Calculated properties

formula, space group, system, theory, remark, result, expt.
rhombohedral YOF, -, Ti interstitial defect (Ti_i), DD-RSH-CAM, a lower state may be missing; less sure for a partly filled d or f shell; the host's gap may be too wide; this method missed its lab check, charge-state transition level (+1/0) referenced to the VBM 7.17 eV; charge-state transition level (+1/0) under the CBM 1.36 eV, -
I_S point defect in suspended monolayer 2H-WS2, -, -, r2SCAN+rVV10, such values missed their lab check, charge-state transition level (+1/0) referenced to the VBM 1.20 eV; charge-state transition level (+1/0) under the CBM 0.77 eV; absolute (+1/0) transition level (vacuum level = 0) -4.75 eV; charge-state transition level (0/-1) referenced to the VBM 2.16 eV; charge-state transition level (0/-1) under the CBM -0.19 eV; absolute (0/-1) transition level (vacuum level = 0) -3.79 eV, -
diamond cubic Si, Fd-3m, "Cd interstitial defect (Cd_i), total magnetic moment 1 μB for q = +1 and 0 μB for q = 0, metastable configuration at q = 0", HISS, one charge is never the lowest (negative U); this method missed its lab check, charge-state transition level (+1/0) referenced to the VBM 1.18 eV; charge-state transition level (+1/0) under the CBM 0.24 eV, -
β-SiC, -, Li atom occupying a Si lattice site (Li_Si), r2SCAN with HSE06 band edges, -, charge-state transition level (0/-1) referenced to the VBM 1.41 eV; charge-state transition level (0/-1) under the CBM 0.82 eV; charge-state transition level (-1/-2) referenced to the VBM 1.88 eV; charge-state transition level (-1/-2) under the CBM 0.34 eV, -
monoclinic HfO2, P21/c, "O vacancy defect (Vac_O), 4-fold Hf-coordinated O site, mean distance 2.20 Å, total magnetic moment 0 μB for q = 0 and 1 μB for q = -1", DD-r2SCAN, -, charge-state transition level (0/-1) referenced to the VBM 5.82 eV; charge-state transition level (0/-1) under the CBM 0.76 eV, -
zinc-blende GaAs, F-43m, "Ga vacancy defect (Vac_Ga), M_tot = 2 μ_B at q = -1, M_tot = 1 μ_B at q = -2", HSE06, -, charge-state transition level (-1/-2) referenced to the VBM 0.50 eV; charge-state transition level (-1/-2) under the CBM 0.85 eV, -
α-AlF3, R-3c, Ru interstitial defect (Ru_i), HSE06, a lower state may be missing; less sure for a partly filled d or f shell; the host's gap may be too narrow; this method missed its lab check, charge-state transition level (-1/-2) referenced to the VBM 9.84 eV; charge-state transition level (-1/-2) under the CBM 0.69 eV, -
wurtzite AlN, P63mc, Si on Al's site, r2SCAN with HSE06 band edges + a hydrogenic model with r2SCAN's band mass, the host's gap may be too narrow; this method missed its lab check, charge-state transition level (+1/0) referenced to the VBM 5.53 eV; charge-state transition level (+1/0) under the CBM 0.06 eV, "AlN (P63mc): defect level below the conduction band 0.32 eV (for Si, donor, activation energy, Hall effect)"